CoNiF4 (Cmmm), +2.4% biaxial strain in the (001) plane
functional: LDA (VWN)+U
net moment: 0.17 μB/atom